hydroxylated monoclinic HfO2(001), with 7.6 bridging OH per nm², then modified (OH replaced by F: 5.7 per nm²), recoil ejection of Hf from the surface, kick along the outward normal to the Hf atom, which has 4 Hf-O and 2 Hf-F bonds to the surface and lies 1.16 Å below the highest atom, 1.06 nm² cell at 0 K, one trajectory after a recoil of 21.52 eV, the departing fragment being the kicked atoms with any ligands that hung on them, less any that have broken away
functional: r²SCAN molecular dynamics
remark: may be off, as the trajectory didn't conserve energy well
m_sph of the departing fragment at t = 281.5 fs: 0.00 μB
m_sph of the departing fragment at t = 310 fs: 0.00 μB
m_sph of the departing fragment at t = 334 fs: 0.00 μB